Compound & System & Functional & Remark & Result \\
\hline
Si(001)-(2×1)-H surface with the in-plane lattice strained −3.0% from its unstrained value & reaction SiCl2(g) + H* → SiHCl2* (insertion in a surface bond) at a surface Si atom, 2.22 nm² cell & transition-state theory on r2SCAN+rVV10 & not checked against measurements & log10 of the rate constant of crossing the barrier in s⁻¹ (from the adsorbed state, 800 °C) 10.2; log10 of the rate constant of crossing the barrier in s⁻¹ (from the adsorbed state, 1000 °C) 10.5 \\
(101) face of α-cristobalite (SiO$_2$) bearing 4.9 single silanols (≡Si–OH) per square nanometre & reaction O-H* + Si2Cl6 → O-SiCl3* + SiHCl3 (first ligand exchange; SiCl3 = trichlorosilyl), 1.63 nm² cell & transition-state theory on r2SCAN+rVV10 & this method missed its lab check on barriers; a higher saddle may lie on the way & log10 of the rate constant of crossing the barrier in s⁻¹ (from the adsorbed state, 300 °C) -1.1; log10 of the rate constant of crossing the barrier in s⁻¹ (from the adsorbed state, 400 °C) 0.8 \\
Si(001)-(2×1) with all other surface sites capped by H & reaction Si2H5* → SiH* + SiH4(g) (elimination from an adsorbed fragment; the group's SiH3 leaves with one of its own H atoms) at the two atoms of one dimer (Ge-Si2H5 and Ge-H), 2.36 nm² cell & transition-state theory on rev-vdW-DF2//r2SCAN+rVV10 & not checked against measurements; the products lie above the transition state & log10 of the rate constant of crossing the barrier in s⁻¹ (from the start of the path, 400 °C) 1.2; log10 of the rate constant of crossing the barrier in s⁻¹ (from the start of the path, 600 °C) 4.1; log10 of the rate constant of crossing the barrier in s⁻¹ (from the start of the path, 800 °C) 5.9; log10 of the rate constant of crossing the barrier in s⁻¹ (from the start of the path, 1000 °C) 7.1 \\
Si(001)-(2×1) with all other surface sites capped by H & reaction SiH2Cl2(g) → SiH2Cl* + Cl* (dissociative adsorption; SiH2Cl goes to the Sn atom and Cl to the Si atom) at the two atoms of one dimer (bare Si and bare Sn), 2.36 nm² cell & transition-state theory on rev-vdW-DF2//r2SCAN+rVV10 & r2SCAN+rVV10 missed its lab check on barriers; a barrierless path may exist & log10 of the rate constant of crossing the barrier in s⁻¹ (from the adsorbed state, 800 °C) 9.9; log10 of the rate constant of crossing the barrier in s⁻¹ (from the adsorbed state, 1000 °C) 10.2 \\